Calculated properties

We ran PBEsol on Cu substituting for Al in Mo3Co3Al2 (R32) (1 in 8) and found that its density of states within about 0.4 eV of the Fermi level is 0.888 states/eV per atom.

We ran r²SCAN on tetragonal Ti2Pd2Ag (100) (P4/mbm) (7.4 Å film) and found that its mean distance to the nearest neighbour is 2.640 Å, its distance between the film's outermost nuclei is 5.758 Å and its shortest distance between two atoms is 2.548 Å.